When Bi4Sb2Se4S2Te3 in P-1 is calculated with HSE06+D3, the average distance d_avg from Sb to the 6 nearest atoms is 2.947 angstrom.
We ran DFT-r2SCAN on BiIn2SbO8 in Immm and found that its average distance d_avg from Sb to the 6 nearest atoms is 2.009 angstrom.
When Sb2Ge2O7 in C2/m is calculated with DFT-HSE06, the average distance d_avg from Sb to the 6 nearest atoms is 2.299 angstrom.
We ran DFT-r2SCAN on ScSbO4 in P21/c and found that its average distance d_avg from Sb to the 6 nearest atoms is 1.989 angstrom.
When Sc2BiSbO8 in Immm is calculated with DFT-HSE06, the average distance d_avg from Sb to the 6 nearest atoms is 1.996 angstrom.